Q: What does HSE06 give for a Ge substitutional on Ga next to the Ga vacancy in beta-Ga2O3 (space group #12) (charge 0, spin 1, on the Ga site with 4 O at a mean 1.84 Å and the Ga site with 4 O at a mean 1.84 Å, about C2h symmetry, nucleus: Ga with 4 O at 1.83 to 1.88 Å, 3.25 Å from the atom with the most spin, mean of 4 alike) (remark: the isotropic part lacks core polarization)?
A: The isotropic ⁶⁹Ga hyperfine coupling a is -1.56 MHz and the axial ⁶⁹Ga hyperfine coupling b (A∥ = a + 2b) is 0.20 MHz.

Task: estimate the PBEsol on HSE06 geometries result for a Pt substitutional on Ga in wurtzite GaN (charge 0, spin 3/2, about C3v symmetry, nucleus: Ga with 4 N at 1.94 to 1.95 Å, 3.22 Å from the atom with the most spin, mean of 3 alike) (remark: the isotropic part lacks core polarization).
Answer: isotropic ⁶⁹Ga hyperfine coupling a 1.18 MHz and axial ⁶⁹Ga hyperfine coupling b (A∥ = a + 2b) 1.03 MHz

Task: estimate the HSE06 result for a Ga-on-Zn antisite defect next to an O self-interstitial in InGaZnO4 (space group #10) (Ga and Zn ordered in rows, charge 0, spin 1/2, about C1 symmetry, nucleus: Ga with 5 O at 1.81 to 2.18 Å, 1.81 Å from the atom with the most spin) (remark: this charge is never the stable one; the isotropic part lacks core polarization).
Answer: isotropic ⁶⁹Ga hyperfine coupling a -71.2 MHz and axial ⁶⁹Ga hyperfine coupling b (A∥ = a + 2b) -1.07 MHz